Relaxed structures from a DFT study of a neutral S atom on Si's site in clean Si(001)-2×1, strained by −3.0% in its plane

They can include metastable forms and reference structures, such as a clean host or a free molecule. Learned potentials proposed many of the starting structures, and made any amorphous part.

A slab (H32SSi223), relaxed in r2SCAN+rVV10 with the first 64 atoms held:
256
Lattice="14.9135 0 0 0 14.9135 0 0 0 32.5" pbc="T T F"
H 1.111 1.864 6
H 2.618 1.864 6
H 4.839 1.864 6
H 6.346 1.864 6
H 8.568 1.864 6
H 10.074 1.864 6
H 12.296 1.864 6
H 13.803 1.864 6
H 1.111 5.593 6
H 2.618 5.593 6
H 4.839 5.593 6
H 6.346 5.593 6
H 8.568 5.593 6
H 10.074 5.593 6
H 12.296 5.593 6
H 13.803 5.593 6
H 1.111 9.321 6
H 2.618 9.321 6
H 4.839 9.321 6
H 6.346 9.321 6
H 8.568 9.321 6
H 10.074 9.321 6
H 12.296 9.321 6
H 13.803 9.321 6
H 1.111 13.049 6
H 2.618 13.049 6
H 4.839 13.049 6
H 6.346 13.049 6
H 8.568 13.049 6
H 10.074 13.049 6
H 12.296 13.049 6
H 13.803 13.049 6
Si 0 1.864 6.993
Si 3.728 1.864 6.993
Si 7.457 1.864 6.993
Si 11.185 1.864 6.993
Si 0 5.593 6.993
Si 3.728 5.593 6.993
Si 7.457 5.593 6.993
Si 11.185 5.593 6.993
Si 0 9.321 6.993
Si 3.728 9.321 6.993
Si 7.457 9.321 6.993
Si 11.185 9.321 6.993
Si 0 13.049 6.993
Si 3.728 13.049 6.993
Si 7.457 13.049 6.993
Si 11.185 13.049 6.993
Si 0 0 8.38
Si 3.728 0 8.38
Si 7.457 0 8.38
Si 11.185 0 8.38
Si 0 3.728 8.38
Si 3.728 3.728 8.38
Si 7.457 3.728 8.38
Si 11.185 3.728 8.38
Si 0 7.457 8.38
Si 3.728 7.457 8.38
Si 7.457 7.457 8.38
Si 11.185 7.457 8.38
Si 0 11.185 8.38
Si 3.728 11.185 8.38
Si 7.457 11.185 8.38
Si 11.185 11.185 8.38
Si 1.865 0 9.763
Si 5.593 0 9.771
Si 9.321 0 9.764
Si 13.049 0 9.771
Si 1.864 3.728 9.764
Si 5.592 3.728 9.772
Si 9.321 3.728 9.764
Si 13.049 3.728 9.772
Si 1.864 7.457 9.764
Si 5.593 7.457 9.772
Si 9.321 7.457 9.764
Si 13.05 7.457 9.772
Si 1.864 11.186 9.764
Si 5.592 11.186 9.772
Si 9.321 11.186 9.764
Si 13.049 11.186 9.772
Si 1.865 1.863 11.148
Si 9.321 1.863 11.149
Si 1.864 5.592 11.149
Si 9.321 5.592 11.149
Si 1.864 9.321 11.149
Si 9.321 9.321 11.149
Si 1.865 13.051 11.148
Si 9.321 13.05 11.149
Si 5.592 1.863 11.163
Si 13.049 1.863 11.163
Si 5.592 5.592 11.164
Si 13.049 5.592 11.163
Si 5.592 9.321 11.163
Si 13.05 9.321 11.163
Si 5.592 13.05 11.164
Si 13.05 13.051 11.164
Si 0.009 1.861 12.544
Si 3.72 1.862 12.546
Si 7.464 1.862 12.545
Si 11.177 1.863 12.545
Si 0.009 5.591 12.545
Si 3.72 5.593 12.546
Si 7.464 5.591 12.545
Si 11.177 5.592 12.545
Si 0.009 9.322 12.545
Si 3.72 9.322 12.546
Si 7.464 9.321 12.545
Si 11.177 9.322 12.545
Si 0.01 13.052 12.544
Si 3.72 13.052 12.546
Si 7.465 13.05 12.545
Si 11.177 13.051 12.545
Si 0.012 0 13.938
Si 3.711 0 13.94
Si 7.466 0 13.937
Si 11.168 0 13.938
Si 0.019 3.724 13.932
Si 3.717 3.726 13.933
Si 7.474 3.726 13.934
Si 11.176 3.727 13.933
Si 0.011 7.456 13.933
Si 3.709 7.457 13.936
Si 7.465 7.456 13.933
Si 11.167 7.457 13.934
Si 0.02 11.188 13.932
Si 3.717 11.188 13.933
Si 7.474 11.187 13.934
Si 11.176 11.187 13.933
Si 5.589 0 15.304
Si 13.046 0 15.3
Si 5.595 3.724 15.295
Si 9.325 3.725 15.349
Si 13.056 3.723 15.293
Si 5.588 7.457 15.297
Si 9.315 7.457 15.348
Si 13.046 7.457 15.295
Si 5.596 11.19 15.295
Si 9.326 11.188 15.349
Si 13.056 11.191 15.293
Si 1.861 0 15.359
Si 9.315 0 15.354
Si 1.868 3.725 15.35
Si 1.858 7.457 15.352
Si 1.869 11.189 15.35
Si 5.594 1.865 16.683
Si 13.05 1.863 16.68
Si 1.86 5.589 16.748
Si 5.588 5.588 16.671
Si 9.319 5.59 16.745
Si 13.054 5.587 16.668
Si 1.861 9.325 16.748
Si 5.589 9.326 16.671
Si 9.32 9.323 16.745
Si 13.054 9.326 16.668
Si 5.594 13.049 16.683
Si 13.051 13.05 16.68
Si 1.866 1.866 16.759
Si 9.32 1.864 16.754
Si 1.866 13.048 16.759
Si 9.321 13.049 16.754
Si 3.769 1.864 18.113
Si 7.421 1.867 18.112
Si 11.222 1.859 18.106
Si 14.875 1.868 18.11
Si 3.762 5.589 18.098
Si 7.415 5.583 18.094
Si 11.227 5.584 18.088
Si 14.874 5.588 18.103
Si 3.762 9.324 18.098
Si 7.416 9.331 18.095
Si 11.227 9.329 18.088
Si 14.874 9.327 18.103
Si 3.769 13.049 18.112
Si 7.421 13.047 18.111
Si 14.876 13.047 18.109
Si 11.223 13.054 18.106
Si 3.812 0 19.504
Si 7.424 0 19.498
Si 11.262 -0.001 19.505
Si 14.875 0 19.494
Si 3.768 3.733 19.498
Si 7.382 3.732 19.505
Si 11.221 3.725 19.488
Si 14.829 3.73 19.504
Si 3.797 7.456 19.481
Si 7.406 7.456 19.463
Si 11.285 7.456 19.457
Si 14.88 7.457 19.484
Si 3.769 11.18 19.498
Si 7.382 11.182 19.505
Si 11.221 11.188 19.488
Si 14.829 11.185 19.504
Si 9.352 7.456 20.695
Si 1.885 0 20.772
Si 1.842 3.731 20.773
Si 9.306 3.725 20.781
Si 1.885 7.458 20.769
Si 1.842 11.184 20.773
Si 9.306 11.188 20.781
Si 9.342 14.912 20.786
Si 5.628 0 20.999
Si 13.078 0 20.996
Si 5.569 3.735 21.002
Si 13.01 3.732 20.997
Si 5.608 7.457 20.965
Si 13.079 7.458 20.974
Si 5.57 11.177 21.002
Si 13.01 11.183 20.997
Si 1.86 1.865 22.141
Si 1.86 5.595 22.142
Si 9.335 5.627 22.087
Si 1.86 9.32 22.142
Si 9.334 9.285 22.085
Si 1.86 13.05 22.141
Si 9.316 1.865 22.158
Si 9.317 13.047 22.161
Si 5.59 1.868 22.423
Si 13.038 1.864 22.423
Si 5.584 5.616 22.417
Si 13.029 5.607 22.412
Si 5.584 9.297 22.417
Si 13.029 9.309 22.411
Si 5.59 13.045 22.423
Si 13.038 13.05 22.424
Si 7.606 5.573 23.613
Si 7.606 9.34 23.612
Si 3.629 1.746 23.705
Si 11.085 1.746 23.724
Si 0.088 1.981 23.702
Si 7.541 2.006 23.717
Si 0.078 5.476 23.695
Si 3.628 5.717 23.711
Si 11.054 5.743 23.681
Si 3.628 9.195 23.711
Si 11.052 9.178 23.678
Si 0.079 9.438 23.695
Si 0.089 12.931 23.702
Si 7.54 12.903 23.719
Si 3.629 13.168 23.704
Si 11.087 13.172 23.728
Si 2.73 3.73 24.447
Si 10.19 3.746 24.423
Si 0.977 7.456 24.447
Si 2.731 11.183 24.448
Si 10.188 11.174 24.425
Si 0.99 -0.001 24.451
Si 8.428 14.912 24.487
S 7.991 7.457 24.803
Si 3.19 -0.001 25.242
Si 0.527 3.732 25.232
Si 7.992 3.83 25.175
Si 3.172 7.456 25.249
Si 10.394 7.461 25.235
Si 7.989 11.081 25.177
Si 0.529 11.181 25.233
Si 10.633 0.003 25.255

A slab (H32SSi223, net moment 2 μB), relaxed in r2SCAN+rVV10 with the first 64 atoms held:
256
Lattice="14.9135 0 0 0 14.9135 0 0 0 32.5" pbc="T T F"
H 1.111 1.864 6
H 2.618 1.864 6
H 4.839 1.864 6
H 6.346 1.864 6
H 8.568 1.864 6
H 10.074 1.864 6
H 12.296 1.864 6
H 13.803 1.864 6
H 1.111 5.593 6
H 2.618 5.593 6
H 4.839 5.593 6
H 6.346 5.593 6
H 8.568 5.593 6
H 10.074 5.593 6
H 12.296 5.593 6
H 13.803 5.593 6
H 1.111 9.321 6
H 2.618 9.321 6
H 4.839 9.321 6
H 6.346 9.321 6
H 8.568 9.321 6
H 10.074 9.321 6
H 12.296 9.321 6
H 13.803 9.321 6
H 1.111 13.049 6
H 2.618 13.049 6
H 4.839 13.049 6
H 6.346 13.049 6
H 8.568 13.049 6
H 10.074 13.049 6
H 12.296 13.049 6
H 13.803 13.049 6
Si 0 1.864 6.993
Si 3.728 1.864 6.993
Si 7.457 1.864 6.993
Si 11.185 1.864 6.993
Si 0 5.593 6.993
Si 3.728 5.593 6.993
Si 7.457 5.593 6.993
Si 11.185 5.593 6.993
Si 0 9.321 6.993
Si 3.728 9.321 6.993
Si 7.457 9.321 6.993
Si 11.185 9.321 6.993
Si 0 13.049 6.993
Si 3.728 13.049 6.993
Si 7.457 13.049 6.993
Si 11.185 13.049 6.993
Si 0 0 8.38
Si 3.728 0 8.38
Si 7.457 0 8.38
Si 11.185 0 8.38
Si 0 3.728 8.38
Si 3.728 3.728 8.38
Si 7.457 3.728 8.38
Si 11.185 3.728 8.38
Si 0 7.457 8.38
Si 3.728 7.457 8.38
Si 7.457 7.457 8.38
Si 11.185 7.457 8.38
Si 0 11.185 8.38
Si 3.728 11.185 8.38
Si 7.457 11.185 8.38
Si 11.185 11.185 8.38
Si 1.863 0 9.763
Si 5.593 0.001 9.771
Si 9.322 0 9.763
Si 13.049 0.003 9.773
Si 1.864 3.728 9.763
Si 5.592 3.727 9.771
Si 9.321 3.728 9.764
Si 13.049 3.728 9.772
Si 1.864 7.456 9.764
Si 5.593 7.456 9.771
Si 9.321 7.456 9.764
Si 13.049 7.456 9.772
Si 1.864 11.186 9.764
Si 5.592 11.186 9.771
Si 9.321 11.186 9.765
Si 13.049 11.186 9.773
Si 1.862 1.864 11.148
Si 9.324 1.864 11.149
Si 1.862 5.591 11.149
Si 9.323 5.591 11.149
Si 1.862 9.32 11.148
Si 9.323 9.32 11.148
Si 1.861 13.051 11.15
Si 9.324 13.051 11.149
Si 5.593 1.864 11.163
Si 13.05 1.868 11.168
Si 5.593 5.591 11.162
Si 13.049 5.591 11.165
Si 5.593 9.32 11.161
Si 13.049 9.32 11.164
Si 5.593 13.051 11.163
Si 13.049 13.052 11.164
Si 0.01 1.867 12.55
Si 3.718 1.862 12.542
Si 7.467 1.863 12.543
Si 0.008 5.589 12.548
Si 3.719 5.589 12.543
Si 7.466 5.588 12.543
Si 11.177 5.59 12.548
Si 0.008 9.319 12.547
Si 3.719 9.321 12.54
Si 7.466 9.321 12.541
Si 11.177 9.319 12.548
Si 0.006 13.052 12.548
Si 3.718 13.055 12.542
Si 7.467 13.054 12.542
Si 11.179 13.051 12.548
Si 11.176 1.867 12.55
Si 0.013 0.004 13.939
Si 3.712 0.003 13.937
Si 7.471 0.002 13.935
Si 11.172 0.002 13.939
Si 0.019 3.729 13.945
Si 3.713 3.725 13.931
Si 7.478 3.725 13.933
Si 11.172 3.73 13.944
Si 0.008 7.453 13.935
Si 3.708 7.455 13.928
Si 7.47 7.454 13.927
Si 11.17 7.453 13.938
Si 0.009 11.185 13.934
Si 3.712 11.188 13.924
Si 7.478 11.188 13.926
Si 11.177 11.184 13.935
Si 5.592 0.006 15.298
Si 13.049 0.001 15.303
Si 5.595 3.712 15.286
Si 13.052 3.721 15.305
Si 13.046 7.45 15.303
Si 1.861 7.452 15.349
Si 5.589 7.453 15.284
Si 1.864 11.193 15.341
Si 5.594 11.201 15.276
Si 9.325 11.189 15.347
Si 13.05 11.177 15.306
Si 1.863 0.007 15.356
Si 9.32 0.005 15.352
Si 1.874 3.727 15.362
Si 9.319 3.728 15.363
Si 9.314 7.452 15.35
Si 5.589 9.331 16.639
Si 5.599 1.865 16.688
Si 13.051 1.861 16.692
Si 5.59 5.581 16.652
Si 13.048 5.585 16.682
Si 1.843 9.324 16.732
Si 9.329 9.318 16.741
Si 13.043 9.309 16.688
Si 13.054 13.047 16.677
Si 1.864 13.052 16.747
Si 5.594 13.053 16.67
Si 9.328 13.052 16.747
Si 1.87 1.866 16.767
Si 9.325 1.863 16.762
Si 1.865 5.597 16.763
Si 9.317 5.598 16.765
Si 3.776 1.869 18.119
Si 7.425 1.869 18.117
Si 11.224 1.854 18.121
Si 14.879 1.86 18.118
Si 3.789 5.57 18.104
Si 7.39 5.563 18.104
Si 11.22 5.58 18.111
Si 14.876 5.575 18.111
Si 11.213 9.305 18.115
Si 14.875 9.316 18.111
Si 3.762 9.367 18.056
Si 7.407 9.363 18.068
Si 11.228 13.05 18.1
Si 14.881 13.043 18.104
Si 3.768 13.067 18.094
Si 7.423 13.061 18.091
Si 3.76 7.494 19.408
Si 7.419 7.483 19.41
Si 3.811 0 19.507
Si 3.777 3.728 19.524
Si 7.391 3.723 19.529
Si 11.224 3.722 19.507
Si 14.842 3.72 19.517
Si 11.222 7.435 19.506
Si 14.883 7.442 19.487
Si 3.758 11.201 19.475
Si 7.396 11.201 19.483
Si 11.235 11.183 19.481
Si 14.841 11.182 19.499
Si 7.427 14.91 19.496
Si 11.265 14.899 19.509
Si 14.88 14.902 19.497
Si 1.852 3.714 20.797
Si 9.312 3.721 20.805
Si 1.899 7.435 20.792
Si 9.278 7.416 20.797
S 5.587 7.487 20.821
Si 1.852 11.182 20.774
Si 9.316 11.188 20.759
Si 1.887 14.904 20.781
Si 9.343 14.9 20.787
Si 5.569 11.167 20.95
Si 5.58 3.719 21.024
Si 13.023 3.717 21.006
Si 13.067 7.44 20.992
Si 13.026 11.175 20.989
Si 5.63 14.895 20.994
Si 13.084 14.891 20.998
Si 1.855 9.312 22.126
Si 9.327 9.312 22.094
Si 1.882 13.04 22.148
Si 1.881 1.846 22.158
Si 9.336 1.845 22.154
Si 1.886 5.572 22.166
Si 9.297 5.57 22.2
Si 9.332 13.031 22.157
Si 13.057 1.841 22.416
Si 13.042 5.584 22.43
Si 5.582 9.305 22.371
Si 13.049 9.309 22.406
Si 5.609 13.015 22.413
Si 13.059 13.026 22.43
Si 5.61 1.837 22.451
Si 5.617 5.4 22.65
Si 7.567 9.315 23.622
Si 3.641 1.723 23.722
Si 11.099 1.746 23.691
Si 0.099 1.947 23.7
Si 7.583 1.918 23.72
Si 0.096 5.454 23.704
Si 11.085 5.705 23.727
Si 3.629 9.116 23.652
Si 11.076 9.2 23.664
Si 0.1 9.403 23.685
Si 0.116 12.902 23.704
Si 7.554 12.861 23.704
Si 3.658 13.147 23.693
Si 11.101 13.153 23.726
Si 7.589 5.368 23.835
Si 3.611 5.684 23.762
Si 2.811 11.14 24.407
Si 10.164 11.171 24.432
Si 2.727 3.687 24.503
Si 0.988 7.429 24.466
Si 8.478 7.377 24.488
Si 8.467 14.836 24.457
Si 0.999 14.883 24.457
Si 10.284 3.711 24.578
Si 0.514 3.696 25.229
Si 10.68 7.48 25.245
Si 0.613 11.137 25.206
Si 7.944 11.078 25.197
Si 3.199 14.878 25.241
Si 10.664 14.91 25.231
Si 8.066 3.604 25.327
Si 3.185 7.449 25.273

A slab (H32SSi223, net moment 2 μB), relaxed in r2SCAN+rVV10 with the first 64 atoms held:
256
Lattice="14.9135 0 0 0 14.9135 0 0 0 32.5" pbc="T T F"
H 1.111 1.864 6
H 2.618 1.864 6
H 4.839 1.864 6
H 6.346 1.864 6
H 8.568 1.864 6
H 10.074 1.864 6
H 12.296 1.864 6
H 13.803 1.864 6
H 1.111 5.593 6
H 2.618 5.593 6
H 4.839 5.593 6
H 6.346 5.593 6
H 8.568 5.593 6
H 10.074 5.593 6
H 12.296 5.593 6
H 13.803 5.593 6
H 1.111 9.321 6
H 2.618 9.321 6
H 4.839 9.321 6
H 6.346 9.321 6
H 8.568 9.321 6
H 10.074 9.321 6
H 12.296 9.321 6
H 13.803 9.321 6
H 1.111 13.049 6
H 2.618 13.049 6
H 4.839 13.049 6
H 6.346 13.049 6
H 8.568 13.049 6
H 10.074 13.049 6
H 12.296 13.049 6
H 13.803 13.049 6
Si 0 1.864 6.993
Si 3.728 1.864 6.993
Si 7.457 1.864 6.993
Si 11.185 1.864 6.993
Si 0 5.593 6.993
Si 3.728 5.593 6.993
Si 7.457 5.593 6.993
Si 11.185 5.593 6.993
Si 0 9.321 6.993
Si 3.728 9.321 6.993
Si 7.457 9.321 6.993
Si 11.185 9.321 6.993
Si 0 13.049 6.993
Si 3.728 13.049 6.993
Si 7.457 13.049 6.993
Si 11.185 13.049 6.993
Si 0 0 8.38
Si 3.728 0 8.38
Si 7.457 0 8.38
Si 11.185 0 8.38
Si 0 3.728 8.38
Si 3.728 3.728 8.38
Si 7.457 3.728 8.38
Si 11.185 3.728 8.38
Si 0 7.457 8.38
Si 3.728 7.457 8.38
Si 7.457 7.457 8.38
Si 11.185 7.457 8.38
Si 0 11.185 8.38
Si 3.728 11.185 8.38
Si 7.457 11.185 8.38
Si 11.185 11.185 8.38
Si 1.864 0 9.767
Si 5.592 0 9.771
Si 9.321 0 9.764
Si 13.05 0 9.771
Si 1.864 3.727 9.766
Si 5.592 3.728 9.772
Si 9.321 3.727 9.764
Si 13.049 3.728 9.772
Si 1.864 7.457 9.762
Si 5.593 7.457 9.77
Si 9.321 7.457 9.762
Si 13.049 7.457 9.77
Si 1.864 11.187 9.766
Si 5.592 11.186 9.772
Si 9.321 11.186 9.764
Si 13.049 11.186 9.772
Si 9.321 1.863 11.15
Si 1.864 5.595 11.148
Si 9.321 5.593 11.147
Si 1.864 9.319 11.148
Si 9.321 9.32 11.147
Si 9.321 13.05 11.15
Si 1.864 1.863 11.155
Si 5.591 1.863 11.164
Si 13.051 1.863 11.164
Si 5.592 5.593 11.161
Si 13.05 5.594 11.161
Si 5.592 9.32 11.161
Si 13.05 9.32 11.161
Si 1.864 13.05 11.155
Si 5.591 13.051 11.164
Si 13.051 13.051 11.164
Si 7.463 1.86 12.544
Si 11.178 1.861 12.545
Si 0.008 5.595 12.543
Si 3.72 5.597 12.543
Si 7.465 5.594 12.542
Si 11.177 5.594 12.542
Si 0.008 9.317 12.543
Si 3.72 9.317 12.543
Si 7.465 9.319 12.541
Si 11.177 9.32 12.542
Si 7.464 13.052 12.544
Si 11.178 13.053 12.545
Si 0.006 1.863 12.552
Si 3.722 1.863 12.552
Si 0.007 13.05 12.552
Si 3.722 13.051 12.552
Si 0.008 0 13.946
Si 3.716 0 13.947
Si 7.468 0 13.94
Si 11.168 0 13.941
Si 0.015 3.734 13.933
Si 3.717 3.736 13.931
Si 7.472 3.728 13.927
Si 11.177 3.729 13.927
Si 0.011 7.456 13.937
Si 3.715 7.457 13.939
Si 7.468 7.456 13.933
Si 11.168 7.457 13.934
Si 0.015 11.178 13.933
Si 3.717 11.179 13.931
Si 7.472 11.185 13.927
Si 11.177 11.185 13.927
Si 5.596 0 15.313
Si 13.041 0 15.31
Si 1.867 3.734 15.346
Si 5.596 3.738 15.29
Si 9.325 3.721 15.336
Si 13.05 3.736 15.295
Si 5.595 7.457 15.303
Si 9.316 7.457 15.35
Si 13.043 7.457 15.299
Si 1.867 11.179 15.346
Si 5.596 11.175 15.29
Si 9.325 11.193 15.336
Si 13.051 11.177 15.295
Si 1.861 0 15.361
Si 9.317 0 15.358
Si 1.862 7.457 15.353
Si 1.863 1.877 16.75
Si 5.593 1.884 16.674
Si 13.048 1.878 16.677
Si 5.601 5.594 16.685
Si 9.322 5.58 16.734
Si 13.043 5.598 16.684
Si 5.6 9.319 16.685
Si 9.322 9.333 16.734
Si 13.043 9.315 16.684
Si 1.863 13.037 16.749
Si 5.593 13.03 16.673
Si 13.048 13.035 16.677
Si 9.322 1.871 16.751
Si 1.864 5.593 16.752
Si 1.864 9.32 16.753
Si 9.322 13.042 16.751
Si 3.766 1.877 18.099
Si 7.418 1.896 18.1
Si 11.223 1.885 18.104
Si 14.876 1.877 18.102
Si 3.769 5.589 18.102
Si 7.438 5.578 18.108
Si 11.206 5.584 18.105
Si 14.873 5.589 18.102
Si 3.769 9.324 18.102
Si 7.438 9.337 18.108
Si 11.206 9.328 18.106
Si 14.873 9.325 18.103
Si 3.766 13.036 18.098
Si 7.418 13.02 18.099
Si 11.223 13.027 18.104
Si 14.876 13.036 18.102
Si 7.383 0.001 19.429
Si 3.79 0 19.465
Si 11.285 -0.001 19.452
Si 14.882 0 19.469
Si 3.778 3.735 19.505
Si 7.403 3.743 19.537
Si 11.221 3.744 19.521
Si 14.829 3.736 19.506
Si 3.829 7.456 19.482
Si 7.51 7.458 19.471
Si 11.161 7.456 19.483
Si 14.836 7.456 19.481
Si 3.778 11.179 19.504
Si 7.403 11.173 19.537
Si 11.22 11.169 19.521
Si 14.829 11.179 19.506
Si 9.325 -0.001 20.636
Si 1.877 7.456 20.748
S 9.33 7.456 20.679
Si 1.883 -0.001 20.758
Si 1.846 3.727 20.77
Si 9.317 3.701 20.83
Si 1.846 11.187 20.77
Si 9.317 11.212 20.831
Si 5.597 0 20.94
Si 13.09 0 20.958
Si 5.581 3.729 21.013
Si 13.02 3.732 21.012
Si 5.677 7.457 20.969
Si 13.005 7.456 20.983
Si 5.581 11.184 21.013
Si 13.02 11.182 21.012
Si 9.347 1.768 22.061
Si 1.864 1.859 22.135
Si 1.858 5.6 22.124
Si 1.858 9.313 22.121
Si 1.864 13.054 22.137
Si 9.346 13.145 22.062
Si 5.584 1.837 22.394
Si 13.04 1.844 22.399
Si 5.581 5.615 22.417
Si 13.03 5.612 22.43
Si 5.581 9.298 22.417
Si 13.029 9.302 22.428
Si 5.583 13.076 22.394
Si 13.04 13.069 22.4
Si 9.341 5.083 22.682
Si 9.34 9.824 22.679
Si 11.065 1.655 23.633
Si 7.584 1.757 23.589
Si 7.583 13.155 23.589
Si 11.065 13.258 23.634
Si 3.637 1.735 23.696
Si 0.084 1.971 23.684
Si 0.093 5.484 23.685
Si 3.617 5.732 23.69
Si 3.616 9.186 23.687
Si 0.094 9.424 23.682
Si 0.083 12.937 23.686
Si 3.638 13.182 23.699
Si 7.44 5.733 23.845
Si 7.44 9.179 23.845
Si 11.19 5.835 23.878
Si 11.19 9.08 23.877
Si 2.743 3.728 24.422
Si 2.743 11.189 24.422
Si 0.987 14.911 24.447
Si 10.505 3.732 24.518
Si 0.999 7.454 24.452
Si 10.504 11.181 24.517
Si 8.238 3.73 24.595
Si 8.237 11.181 24.596
Si 8.343 -0.001 24.911
Si 8.341 7.456 25.083
Si 3.189 0.003 25.244
Si 0.542 3.727 25.204
Si 0.542 11.181 25.204
Si 10.732 0 25.299
Si 3.198 7.46 25.252
Si 10.735 7.457 25.51
